bare W(110) surface, full inhibitor layer of 1-hexene (bound by BuCHCH2 → C6H11* + ½ H2), 1.48 nm² periodic slab, molecular surface concentration 3.4 nm⁻² / r²SCAN+rVV10 / average carbon–tungsten distance for the bonds that attach the adsorbate to the surface 2.35 Å / average Bader partial charge of the largest surface-bound fragment of a molecule -1.00 e / Δμ_z of the cell relative to the uninhibited surface, with z along the outward normal and positive meaning positive end outward 1.58 e Å